Calculated properties

MoN (Pnma, #62), V_N–Cl complex | RPBE on rescaled r2SCAN geometries (remark: not checked against measurements; the small cell strains the interstitial, raising its energy) | log10 of the vacancies per host atom needed to trap half of the Cl (100 °C): -48.9 | log10 of the vacancies per host atom needed to trap half of the Cl (400 °C): -27.1 | log10 of the vacancies per host atom needed to trap half of the Cl (800 °C): -16.9
Nb2N (P-31m, #162), V_N–Cl complex, minimum-energy site among the crystallographically distinct N positions | RPBE on rescaled r2SCAN geometries (remark: not checked against measurements; the lowest interstitial has a host atom off its site, which may take a high barrier to reach; in the undisturbed crystal it would dissolve less, bind to vacancies more strongly and perhaps move faster) | log10 of the vacancies per host atom needed to trap half of the Cl (100 °C): -29.3 | log10 of the vacancies per host atom needed to trap half of the Cl (400 °C): -16.2 | log10 of the vacancies per host atom needed to trap half of the Cl (800 °C): -10.1